compound	system	method	remark	min E_seg vs. substitutional solute in bulk RuAl (E_seg < 0: segregation favored) [eV]
substitutional Ti at the Al site of the Σ5 (310)[001] symmetric tilt grain boundary in CsCl-type RuAl	solute coverage of one atom per 0.84 nm²	r²SCAN	not checked against measurements	0.12